{"formula": "wurtzite AlN", "sg": "P63mc", "case": "Y on Al's site next to interstitial N, charge +3, C1 symmetry, local vibrational mode: the highest of 2, mainly a stretch of N-N", "xc": "RPBE at r²SCAN's lattice", "remark": "the structure may be metastable in r2SCAN", "harmonic wavenumber [cm⁻¹]": 1474}
{"formula": "substitutional N on an O site near the amorphous SiO2/amorphous InGaZnO4 interface", "case": "at a depth of 3.0 Å in amorphous InGaZnO4 from interface 1, with 1 Ga, 1 In and 2 Zn nearest neighbors", "xc": "hybrid DFT (HSE06)", "remark": "one site in one model; a metastable level; the glass itself may hold the carrier; not converged with the cell's size; this method missed its lab check", "thermodynamic transition level ε(0/-1) relative to the valence band maximum of amorphous InGaZnO4 [eV]": 1.75, "depth of the (0/-1) defect level below the conduction band edge of amorphous InGaZnO4 [eV]": 0.87, "thermodynamic transition level ε(0/-1) relative to the valence band maximum of amorphous SiO2 [eV]": 2.12, "depth of the (0/-1) defect level below the conduction band edge of amorphous SiO2 [eV]": 5.35}
{"formula": "monoclinic HfO2", "case": "substitutional Nb on the Hf site adjacent to substitutional La on the Hf site, charge +2, spin 1, about C1 symmetry, nucleus: Nb with 7 O at 1.87 to 2.27 Å, part of the defect, 7.77 Å from the atom with the most spin", "xc": "DD-PBE0 on HSE06 geometries", "remark": "not checked against measurements; the sign means little, as η is near 1", "⁹³Nb quadrupolar coupling constant (C_Q) [MHz]": 74.2}
{"formula": "Al(CH3CH(CH2)CH3)3 adsorbed on Al-terminated RuAl(100) precovered with 6.2 CO per nm²", "case": "in-plane cell area 1.61 nm²", "xc": "optB88-vdW//rev-vdW-DF2", "remark": "the same calculation in rev-vdW-DF2 missed its lab check on clean surfaces; the layer rearranges into a higher form than its reference, and a lower one may exist; an adsorbed state may be short-lived", "adsorption energy ΔE_ads (exothermic negative) [eV]": -1.89}
{"formula": "reaction AlH2(Me-amd)* → AlH2* + Me-amd* on Al/Cu-terminated θ-CuAl2(101)", "case": "Me-amd: N,N'-dimethylacetamidinate", "xc": "harmonic transition-state theory on RPBE//rev-vdW-DF2", "decadic logarithm of the forward rate coefficient in s⁻¹ at 200 °C": 10.5, "decadic logarithm of the forward rate coefficient in s⁻¹ at 300 °C": 11.0, "decadic logarithm of the forward rate coefficient in s⁻¹ at 400 °C": 11.4, "log10(k_rev/s⁻¹) at 300 °C, per site at unit coverages": 10.7, "log10 γ at 300 °C, γ = reaction probability per gas-surface collision": -7.2}
{"formula": "α-quartz SiO2", "sg": "P3221", "case": "Ge on Si's site next to Sn on Si's site, net spin 1 μB at charge -1 and 0 μB at charge -2", "xc": "hybrid DFT (HSE06)", "remark": "the same atoms are lower as another defect", "mass-weighted lattice relaxation ΔQ between the -1 and -2 charge states [amu^½ Å]": 3.55, "peak atomic displacement for the -1/-2 charge-state pair [angstrom]": 0.33}
{"formula": "reactant complex of the gas-phase abstraction Rh(Me-amd)(CO)2 + NH2 → Rh(CH3NC(CH3)NCH2)(CO)2 + NH3", "case": "doublet; Me-amd: N,N'-dimethylacetamidinate", "xc": "PBE0-D3(BJ)//ωB97X-D3(BJ)", "remark": "not checked against measurements", "enthalpy relative to the separated reactants at 298 K [kJ mol⁻¹]": -25.0}
{"formula": "Si-H scission in the SiGe cluster model Si(GeH3)3-H by H2O, assisted by H3PO4, in water", "case": "1 M etchant, +3 explicit H2O, direct reaction, no adduct formed", "xc": "LC-ωPBE-D3(BJ)/SMD//B3LYP-D4", "remark": "this method missed its lab check", "Gibbs free energy barrier at 25 °C (largest rise from the reactants or any preceding minimum) [kJ mol⁻¹]": 142.7, "log10 of the Eyring rate constant per bond (s⁻¹) at 25 °C and 1 M etchant": -12.2}
{"formula": "alpha-Al2O3", "sg": "R-3c", "case": "Ca on Al's site next to Zr on Al's site, charge +2, spin 1, about C1 symmetry, nucleus: O with 3 Al at 1.86 to 1.93 Å, 1 Ca at 2.14 Å and 1 O at 2.14 Å, 2.14 Å from the atom with the most spin", "xc": "DD-PBE0 on HSE06 geometries", "isotropic ¹⁷O HFCC [MHz]": -36.3, "uniaxial hyperfine constant b of the oxygen-17 nucleus (A∥ = a + 2b) [MHz]": -34.5, "¹⁷O NQCC [MHz]": -6.43, "integrated spin magnetization in the atom's Voronoi volume [electrons]": 0.409}
{"formula": "wurtzite GaN", "sg": "P63mc", "case": "interstitial Ag, charge +2, spin 1/2, about Cs symmetry, nucleus: Ag with 5 N at 2.07 to 2.45 Å and 5 Ga at 2.35 to 2.57 Å, part of the defect, 2.07 Å from the atom with the most spin", "xc": "r²SCAN on HSE06 geometries", "remark": "transition-metal guests' couplings missed their lab check; the orbital term is left out, and may be large", "¹⁰⁷Ag isotropic hyperfine parameter A_iso [MHz]": -17.3, "¹⁰⁷Ag dipolar hyperfine coupling T (A_∥ = a_iso + 2T) [MHz]": -15.6}
{"formula": "the reaction Rh(Me-amd)(CO)2* + O* → Rh(CO)2* + CH3NC(CH3)(O)NCH3* on Rh(111) precovered with 10.2 O per nm²", "case": "1.57 nm² cell, Me-amd: N,N'-dimethylacetamidinate", "xc": "r²SCAN+rVV10//rev-vdW-DF2", "remark": "the same calculation in rev-vdW-DF2 missed its lab check on clean surfaces' barriers; the barrier may be too high, as the path starts above the reactants' lowest state; DFT didn't follow the whole path; the slab's lower magnetic state isn't used; the clean surface's cell may differ in width; the clean surface's value is doubtful", "difference in gas-referenced transition-state energy between the covered and clean surfaces (covered − clean) [eV]": 5.59}
{"formula": "Mo(CO)6/Si2Cl6/H2 thermal ALD of Mo5Si3 (dosed in that order) on Si-terminated Mo5Si3(110)", "case": "doses: 10 Pa for 2 s then 100 Pa for 10 s then 100 Pa for 10 s, with 5 s purges", "xc": "a mean-field microkinetic model on optB88-vdW//rev-vdW-DF2 (worse than guessing on published processes)", "remark": "this model missed its lab check; growth from the precursor alone may be false; the model has no sink for the precursor's carbon, so any that stays limits growth; no growth of Mo5Si3, with solid MoC favoured; that may be false, as this functional puts deposition too far uphill", "net Mo gain per ALD cycle at a substrate temperature of 200 °C [atoms/nm²]": 0.013, "net Si gain per ALD cycle at a substrate temperature of 200 °C [atoms/nm²]": 0.00}